DFT results

ScZrIn (P6_3/mmc) by r2SCAN -> interband part of Im ε(ω) at a photon energy of 3 eV 13, interband part of Im ε(ω) at a photon energy of 5 eV 5.7
Hf2AuB2 (Cmmm) by r2SCAN -> interband part of Im ε(ω) at a photon energy of 3 eV 9.7, interband part of Im ε(ω) at a photon energy of 5 eV 7.5
ScTiAl2 (P4/mmm) by r2SCAN -> interband part of Im ε(ω) at a photon energy of 0.5 eV 26, interband part of Im ε(ω) at a photon energy of 0.75 eV 28, interband part of Im ε(ω) at a photon energy of 1 eV 27, interband part of Im ε(ω) at a photon energy of 1.25 eV 25, interband part of Im ε(ω) at a photon energy of 1.5 eV 20, interband part of Im ε(ω) at a photon energy of 2 eV 19
ScRhIn (Cmcm) by r2SCAN -> interband part of Im ε(ω) at a photon energy of 0.5 eV 66, interband part of Im ε(ω) at a photon energy of 0.75 eV 28, interband part of Im ε(ω) at a photon energy of 1 eV 28, interband part of Im ε(ω) at a photon energy of 1.25 eV 29, interband part of Im ε(ω) at a photon energy of 1.5 eV 23, interband part of Im ε(ω) at a photon energy of 2 eV 18
Sc4SnTe4 (C2/m) by r2SCAN+rVV10 -> interband part of Im ε(ω) at a photon energy of 3 eV 11, interband part of Im ε(ω) at a photon energy of 5 eV 7.2
La2Pt3AuSb4 (P-4m2) by r2SCAN -> interband part of Im ε(ω) at a photon energy of 3 eV 12, interband part of Im ε(ω) at a photon energy of 5 eV 7.3
Tl2CdMoF6 (Fm-3m) by r2SCAN+U -> interband part of Im ε(ω) at a photon energy of 3 eV 0.50, interband part of Im ε(ω) at a photon energy of 5 eV 0.07
Pd8P (I4/mmm) by r2SCAN -> interband part of Im ε(ω) at a photon energy of 0.5 eV 125, interband part of Im ε(ω) at a photon energy of 0.75 eV 82, interband part of Im ε(ω) at a photon energy of 1 eV 62, interband part of Im ε(ω) at a photon energy of 1.25 eV 44, interband part of Im ε(ω) at a photon energy of 1.5 eV 31, interband part of Im ε(ω) at a photon energy of 2 eV 20
HfIrPdZn (F-43m) by r2SCAN -> interband part of Im ε(ω) at a photon energy of 3 eV 12, interband part of Im ε(ω) at a photon energy of 5 eV 11
TaNi7As2 (I4/mmm) by r2SCAN -> interband part of Im ε(ω) at a photon energy of 0.5 eV 70, interband part of Im ε(ω) at a photon energy of 0.75 eV 60, interband part of Im ε(ω) at a photon energy of 1 eV 34, interband part of Im ε(ω) at a photon energy of 1.25 eV 45, interband part of Im ε(ω) at a photon energy of 1.5 eV 43, interband part of Im ε(ω) at a photon energy of 2 eV 25
MnCu2Al3 (P4/mmm) by r2SCAN -> interband part of Im ε(ω) at a photon energy of 0.5 eV 55, interband part of Im ε(ω) at a photon energy of 0.75 eV 49, interband part of Im ε(ω) at a photon energy of 1 eV 31, interband part of Im ε(ω) at a photon energy of 1.25 eV 35, interband part of Im ε(ω) at a photon energy of 1.5 eV 34, interband part of Im ε(ω) at a photon energy of 2 eV 25
Ho3Ir (Pnma) by r2SCAN -> interband part of Im ε(ω) at a photon energy of 3 eV 14, interband part of Im ε(ω) at a photon energy of 5 eV 6.9
Y4InTe2 (Cmcm) by r2SCAN+rVV10 -> interband part of Im ε(ω) at a photon energy of 0.5 eV 55, interband part of Im ε(ω) at a photon energy of 0.75 eV 25, interband part of Im ε(ω) at a photon energy of 1 eV 17, interband part of Im ε(ω) at a photon energy of 1.25 eV 12, interband part of Im ε(ω) at a photon energy of 1.5 eV 15, interband part of Im ε(ω) at a photon energy of 2 eV 10
ZrIr2 (I4_1/amd) by r2SCAN -> interband part of Im ε(ω) at a photon energy of 3 eV 23, interband part of Im ε(ω) at a photon energy of 5 eV 14
VMnNiPt (Pmmm) by r2SCAN -> interband part of Im ε(ω) at a photon energy of 0.5 eV 24, interband part of Im ε(ω) at a photon energy of 0.75 eV 19, interband part of Im ε(ω) at a photon energy of 1 eV 22, interband part of Im ε(ω) at a photon energy of 1.25 eV 29, interband part of Im ε(ω) at a photon energy of 1.5 eV 33, interband part of Im ε(ω) at a photon energy of 2 eV 52
Sc4ZrP5 (Immm) by r2SCAN -> interband part of Im ε(ω) at a photon energy of 0.5 eV 23, interband part of Im ε(ω) at a photon energy of 0.75 eV 9.3, interband part of Im ε(ω) at a photon energy of 1 eV 8.5, interband part of Im ε(ω) at a photon energy of 1.25 eV 9.3, interband part of Im ε(ω) at a photon energy of 1.5 eV 9.7, interband part of Im ε(ω) at a photon energy of 2 eV 12